Calculated properties

1. Si0.5Ge0.5(100)-(2×1), with one H on each dimer atom, after replacing 6.5 H per nm² by Br, removal of one surface atom as GeBr4(g), 1.23 nm² cell: RPBE//r²SCAN+rVV10 (remark: not checked against measurements; an upper bound; one random arrangement of the alloy) removal energy (at the easiest site found, with any ligands taken from the surface) 4.57 eV
2. H-passivated Si(111) slab, one H per top Si atom, with 6.9 H per square nanometre adsorbed on it, removal of one surface atom as SiH2(g), periodic surface cell, 1.15 nm² in area: r²SCAN+rVV10 (remark: not checked against measurements; a rebuilt layer, which a real surface needn't reach; an upper bound) removal energy (at the easiest site found, with any ligands taken from the surface) 2.61 eV
3. initially bare Cu(110), after adsorbing 8.4 Br per nm², removal of one surface atom as CuBr2(g), 0.72 nm² cell: r²SCAN+rVV10 (remark: not checked against measurements; an upper bound) removal energy (at the easiest site found, with any ligands taken from the surface) 3.56 eV
4. Br-covered Al(111) at a coverage of 10.9 Br atoms/nm², starting from the clean surface, removal of one surface atom as AlBr2(g), periodic surface cell, 0.83 nm² in area: r²SCAN+rVV10 (remark: not checked against measurements; a rebuilt layer, which a real surface needn't reach; an upper bound) removal energy (at the easiest site found, with any ligands taken from the surface) 2.25 eV